formula & symmetry & case & functional & remark & result \\
\hline
TiZrHfN3 & P3m1 & C at the N position (next to 3 Ti and 3 Zr), 1 in 12 & PET-MAD-S 1.6 (machine-learned potential) & - & substitution energy 1.32 eV \\
AlInSc4N6 & Cm & neutral Sc vacancy defect (site 1 of 4), 36-atom cell & PBEsol & doubtful: the moment doesn't fit the electron count, so bands are partly filled on this k-mesh & net spin moment of the cell 1.797 μB; largest spin moment on one atom 0.220 μB \\
SnGeSi2O8 & Pm & - & r2SCAN & - & hole mass (harmonic mean over directions) 1.389 m_e; energy of mixing from GeSiO4 and SnSiO4 in the Pmn21 structure 16.71 meV/atom \\
ZrHfS4 & C2/m & - & GLLB-SC & - & hole mass (harmonic mean over directions) 0.872 m_e \\